Simulation summary

compound & symmetry & system & experiment & functional & remark & result \\
\hline
MgTe$_3$Zn$_2$ (33$\bar{1}$) & No. 9 & - & - & DFT-r2SCAN & - & E$_{surf}$ 0.3 J m-2 \\
AlTe & P63/mmc & - & - & r²SCAN+rVV10 & - & elongation of the Wulff polyhedron 1; degree of flatness of the equilibrium particle shape 5.23; surface area fraction of the dominant form on the equilibrium crystal shape 70 %; average surface energy of the equilibrium crystal shape 0.27 J m-2; E$_{form}$ (5 nm NP) -0.338 eV atom⁻¹ \\
Sr$_4$Te$_3$ (01$\bar{1}$5) & No. 166 & - & - & vdW-DF3-opt2 & - & E$_{surf}$ 0.5 J m-2 \\
LaMgNi2 & Pnma & - & - & DFT-r2SCAN & - & calculated energy gap 0.0 eV \\
B$_2$CaO$_6$Zr & No. 148 & - & - & PBE0 & - & net magnetization 0.0 μB/atom \\
cubic perovskite caesium cadmium fluoride(310) surface & - & - & - & DFT-r2SCAN & - & E$_{surf}$ 0.5 J m-2 \\
N$_5$O$_2$Zr$_5$ & No. 12 & point defect v$_{\mathrm{N}}^{0}$, N-rich limit & - & DFT-r2SCAN & - & ΔE$_f$ 3.3 eV \\
wurtzite InSb & P63mc & - & - & the study of doping limits (r²SCAN+rVV10, against HSE06's band edges) & - & E$_{CBM}$ − E$_{pin}$ for n-type doping -0.71 eV; p-type pinning level E$_{pin}$ − E$_{VBM}$ -0.77 eV \\
Ti6C2N & C2/m & - & - & DFT-r2SCAN & - & largest site-resolved magnetic moment 0.04 Bohr magnetons; volume magnetization μ$_{0M}$ 0.04 T; absolute value of the spin polarization at E$_F$ 5 % \\
LaMnSi & P4/nmm & - & - & DFT-r2SCAN & - & atomic volume 22 Å3/atom \\
Sb4(TeO4)(PO4)3 & Cm & - & - & vdW-DF-cx & - & formation enthalpy -1.7 eV atom⁻¹ \\
Cd$_2$InSb$_5$ (10$\bar{1}$) & No. 12 & - & - & r²SCAN+rVV10 & - & E$_{surf}$ 0.4 J m-2 \\
Cu$_3$Y$_2$ & No. 64 & - & - & DFT-r2SCAN & - & formation enthalpy -0.2 eV atom⁻¹ \\
Be$_8$BiCd$_8$P$_{31}$Sn$_{16}$ (101) & No. 1 & - & - & DFT-r2SCAN & - & E$_{surf}$ 0.8 J m-2 \\
La3Sn4 & Cmcm & (010) surface & - & DFT-r2SCAN & on (010), with the saddle 0.47 eV below the gas & H$_2$O dissociation barrier starting from the gas-phase molecule at the r2SCAN level 0.00 eV \\
Co$_2$La (10$\bar{1}$1) & No. 191 & - & - & DFT-r2SCAN & - & r2SCAN-calculated energy of nondissociative adsorption of H$_2$ -0.13 eV \\
Br$_{40}$CaHg$_7$Tl$_{24}$ (101) & No. 119 & - & - & DFT-r2SCAN & perhaps lowered by a distortion & E$_{surf}$ 0.1 J m-2 \\
BO$_3$Y & No. 63 & - & - & DFT-r2SCAN & - & theoretical density 4.50 g/cm^3; formation energy ΔE$_{cp}$ relative to the most competing phases -82 meV/atom; cohesive energy 7.14 eV atom⁻¹ \\
Ge$_2$Th & No. 65 & - & Ge2Th (ZrSi2 type, Cmcm): density = 8.66 g/cm³ (X-ray) & DFT-r2SCAN & - & theoretical density 8.89 g/cm^3; formation energy ΔE$_{cp}$ relative to the most competing phases -51 meV/atom; cohesive energy 5.23 eV atom⁻¹; Fermi-level density of states 0.32 per eV per atom \\
Ga$_2$S$_4$Sr & No. 66 & - & - & DFT-r2SCAN & - & net magnetization 0.0 μB/atom \\
PbMgF6 & R-3 & - & - & r²SCAN+rVV10 & with most of the surface rearranged & elongation of the Wulff polyhedron 1; degree of flatness of the equilibrium particle shape 1.03; surface area fraction of the dominant form on the equilibrium crystal shape 87 %; average surface energy of the equilibrium crystal shape 0.57 J m-2; E$_{form}$ (5 nm NP) -2.725 eV atom⁻¹; Wadell sphericity of the Wulff polyhedron 0.85 \\
Mg36RuIr17 & P4/mmm & (001) surface & - & DFT-r2SCAN & - & E$_{surf}$ 0.6 J m-2 \\
inverse perovskite H$_3$LiSr & - & - & - & DFT-r2SCAN & - & K$_0$ 44 GPa \\
Zr8C3N4 & I4/mmm & - & - & DFT-r2SCAN & - & atomic volume 13 Å3/atom \\
As$_8$Ga$_{31}$MnSb$_{24}$ & No. 8 & - & - & DFT-HSE06 & - & calculated energy gap 0.0 eV \\
CdIn4Sb4Se & R3m & - & - & DFT-HSE06 & - & calculated energy gap 0.3 eV \\
Hf2TiO6 & P42/mnm & - & - & DFT-HSE06 & - & calculated minimum direct energy gap 4.36 eV \\
Ni$_4$Sc$_5$Si$_6$ & No. 71 & point defect F$_{\mathrm{i}}$ & - & DFT-r2SCAN & - & binding energy of an extra fluorine atom to the host lattice 3.02 eV; V(host + one F atom) − V(host) 9.9 Å³; change in total magnetic moment of the cell on adding one F atom 0.00 Bohr magnetons \\
Fe2Co3Ga & P-3m1 & - & - & DFT-r2SCAN & - & lowest formation energy of an A$_B$ + B$_A$ antisite defect pair 0.07 eV \\
Hf2Ge & P-62m & (10-11) surface & - & DFT-r2SCAN & - & E$_{surf}$ 2.1 J m-2 \\
B$_3$NbRu (100) & No. 63 & - & - & DFT-r2SCAN & on (100), O next to Nb, H to Ru & E$_a$(H$_2$O* dissociation, r2SCAN) 0.22 eV; TS energy for H$_2$O bond scission calculated with the r2SCAN meta-GGA -0.709 eV; r²SCAN co-adsorption energy of adjacent H$_2$O fragments -2.84 eV \\
Ga2SiTe & I-42d & (110) surface & - & band alignment in G0W0 (on r²SCAN's bands) & - & quasiparticle ionisation energy (IE) from G_0W_0 5.56 eV; electron affinity from one-shot GW 4.01 eV; G₀W₀ band-edge margin for HER at pH 7 0.02 eV; G0W0 driving force for oxygen evolution at pH 7 0.30 eV; lesser of the water reduction and oxidation margins at pH 7 from G_0W_0 band edges of the most stable face 0.02 eV \\